DFT results

α-Al2O3 (space group R-3c), Se on O's site, neutral / PBEsol / d_Se–Al (2 nearest Al): 2.15 Å / Se–Al stretching force constant for the 2 nearest Al neighbors: 17.7 eV/Å² / distance from Se to each of its 3rd to 4th closest Al neighbors: 2.25 Å / Se–Al stretching force constant for the 3rd to 4th nearest Al atoms: 11.9 eV/Å²